ClISr (space group P3m1, no. 156)
functional: DFT (LDA)
remark: without LO-TO splitting
highest phonon wavenumber at q = 0 (without LO–TO splitting): 197 cm⁻¹